Compound	Case	Method	Remark	log10(k_max / s⁻¹) at 300 °C in 100 Pa N₂, with k_max an upper bound on the rate constant
gas-phase reaction MoOI2 → MoI2 + O	-	a collision-limit estimate on ωB97M-V//PBE0-D3(BJ) with Lindemann falloff	not checked against measurements	-42.3
gas-phase reaction SiH3N(C(CH3)(NCH(CH3)2))(CH(CH3)2) → SiH3N(C(CH3)(NCH(CH3)2))(CHCH3) + CH3	-	a collision-limit estimate on ωB97M-V//PBE0-D3(BJ) with Lindemann falloff	not checked against measurements	-9.6
gas-phase reaction CH2CHCHCCH2 → CH2CHCHCCH + H	-	a collision-limit estimate on PBE0-D3(BJ) with Lindemann falloff	not checked against measurements	-14.2
the gas-phase reaction CH3CCC(CH3)O → CH3CCCO + CH3	-	a collision-limit estimate on PBE0-D3(BJ) with Lindemann falloff	not checked against measurements	-12.0
the gas-phase reaction TaH3Cp2 → TaHCp2 + H2	-	a collision-limit estimate on r²SCAN-D4//PBE0-D3(BJ) with Lindemann falloff	not checked against measurements; the products need a change of spin	5.7
gas-phase reaction Al(hfac)Cl2 → Al(CF3C(O)CHCO)Cl2 + CF3	hfac: hexafluoroacetylacetonate	a collision-limit estimate on CCSD(T)//PBE0-D3(BJ) with Lindemann falloff	not checked against measurements	-15.6
gas-phase reaction Co(Me-amd)2 → Co(Me-amd) + Me-amd	Me-amd: N,N'-dimethylacetamidinate	a collision-limit estimate on PBE0-D3(BJ) with Lindemann falloff	not checked against measurements; a ground state's spin is unsure	-16.4
gas-phase reaction CH3CCC(CH3)O → CH3C(O)CCCH2 + H	-	a collision-limit estimate on r²SCAN-D4//PBE0-D3(BJ) with Lindemann falloff	not checked against measurements	-14.8
gas-phase reaction cod → cyclo[CCH2CH2CHCHCH2CH2CH] + H	cod: 1,5-cyclooctadiene	a collision-limit estimate on CCSD(T)//PBE0-D3(BJ) with Lindemann falloff	not checked against measurements	-22.4
the gas-phase reaction CH2CCHCCH → CHCCHCCH + H	-	a collision-limit estimate on r²SCAN-D4//PBE0-D3(BJ) with Lindemann falloff	not checked against measurements	-14.2
gas-phase reaction Ru(C6H6)(chd) → Ru(chd) + C6H6	chd: 1,3-cyclohexadiene	a collision-limit estimate on ωB97M-V//PBE0-D3(BJ) with Lindemann falloff	not checked against measurements; unsure, as CCSD(T) disagrees	-8.3
gas-phase reaction Al(CH3CH(CH2)CH3)2Br → Al(CH3CH(CH2)CH3)(CH3CHCH2)Br + CH3	-	a collision-limit estimate on r²SCAN-D4//PBE0-D3(BJ) with Lindemann falloff	not checked against measurements	-6.7
gas-phase reaction TiCpCl3 → TiCl3 + Cp	-	a collision-limit estimate on PBE0-D3(BJ) with Lindemann falloff	not checked against measurements	-7.9
the gas-phase reaction WOI → WI + O	-	a collision-limit estimate on CCSD(T)//PBE0-D3(BJ) with Lindemann falloff	not checked against measurements	-55.5
the gas-phase reaction vtms → Si(CH3)2(CHCH2) + CH3	vtms: vinyltrimethylsilane, SiC5H12	a collision-limit estimate on CCSD(T)//PBE0-D3(BJ) with Lindemann falloff	not checked against measurements	-15.4
gas-phase reaction Rh(CH2CHCHCH2)Cp → Rh(CH2CHCHCH2) + Cp	-	a collision-limit estimate on CCSD(T)//PBE0-D3(BJ) with Lindemann falloff	not checked against measurements	-20.8
gas-phase reaction SiClI3 → SiClI2 + I	-	a collision-limit estimate on ωB97M-V//PBE0-D3(BJ) with Lindemann falloff	not checked against measurements	-9.3
gas-phase reaction Hhfac → CF3C(OH)CHCO + CF3	Hhfac: hexafluoroacetylacetone (enol), hfac: hexafluoroacetylacetonate	a collision-limit estimate on ωB97M(2)//PBE0-D3(BJ) with Lindemann falloff	not checked against measurements	-13.7
gas-phase reaction CH3CHNH → CH3CHN + H	-	a collision-limit estimate on CCSD(T)//PBE0-D3(BJ) with Lindemann falloff	not checked against measurements	-17.3
the gas-phase reaction CHCCCH → CHCCC + H	-	a collision-limit estimate on PBE0-D3(BJ) with Lindemann falloff	not checked against measurements	-31.1
gas-phase reaction Al(iPr-amd)(CH3)2 → Al(CH3)2 + iPr-amd	iPr-amd: N,N'-diisopropylacetamidinate	a collision-limit estimate on r²SCAN-D4//PBE0-D3(BJ) with Lindemann falloff	not checked against measurements	-23.7
gas-phase reaction Al(N(CH3)2)I2 → AlI2 + N(CH3)2	-	a collision-limit estimate on ωB97M(2)//PBE0-D3(BJ) with Lindemann falloff	not checked against measurements	-15.0
gas-phase reaction RuF3 → RuF2 + F	-	a collision-limit estimate on PBE0-D3(BJ) with Lindemann falloff	not checked against measurements; spin-orbit coupling is treated only roughly	-15.2
the gas-phase reaction Mo(N(CH3)2)4 → Mo(N(CH3)2)3(CH3N) + CH3	-	a collision-limit estimate on PBE0-D3(BJ) with Lindemann falloff	not checked against measurements	4.1
the gas-phase reaction Co(EtCp)2 → Co + [CH3][CH2][C]1[CH][CH][CH][CH]1[CH]1[CH][CH][CH][C]1[CH2][CH3]	-	transition-state theory on PBE0-D3(BJ) with Lindemann falloff	the same calculation in ωB97M-V missed its lab check on main-group rates; the saddle lies below the separated products; a ground state's spin is unsure; a bond opens before this saddle, over an unknown barrier; the products need a change of spin	-17.9
the gas-phase reaction Ru3(CO)12 → Ru3(CO)11 + CO	-	a collision-limit estimate on r²SCAN-D4//PBE0-D3(BJ) with Lindemann falloff	not checked against measurements	4.1
the gas-phase reaction Al(CH3)BrCl → Al(CH3)Br + Cl	-	a collision-limit estimate on CCSD(T)//PBE0-D3(BJ) with Lindemann falloff	not checked against measurements	-28.1
gas-phase reaction Al(C2H5)2(dmap) → Al(C2H5)(dmap) + C2H5	dmap: 1-dimethylamino-2-propoxide	a collision-limit estimate on r²SCAN-D4//PBE0-D3(BJ) with Lindemann falloff	not checked against measurements	-7.7
gas-phase reaction Ir(CH2CHCHCH2)Cp → Ir(CH2CHCHCH)Cp + H	-	a collision-limit estimate on CCSD(T)//PBE0-D3(BJ) with Lindemann falloff	not checked against measurements	-20.2
gas-phase reaction AlH(CH3)I → AlH(CH3) + I	-	a collision-limit estimate on ωB97M(2)//PBE0-D3(BJ) with Lindemann falloff	not checked against measurements	-17.0
gas-phase reaction Ta((CH3)3CN)(N(CH3)2)3 → Ta(N(CH3)2)3 + (CH3)3CN	-	a collision-limit estimate on ωB97M-V//PBE0-D3(BJ) with Lindemann falloff	not checked against measurements; a species has a lower, rearranged form; the products need a change of spin	-33.2
the gas-phase reaction Co(EtCp)2 → Co + [CH3][CH2][C]1[CH][CH][CH]([CH]2[CH][CH][CH][C]2[CH2][CH3])[CH]1	-	transition-state theory on r²SCAN-D4//PBE0-D3(BJ) with Lindemann falloff	the same calculation in ωB97M-V missed its lab check on main-group rates; the saddle lies below the separated products; a ground state's spin is unsure; a bond opens before this saddle, over an unknown barrier; the products need a change of spin	-26.2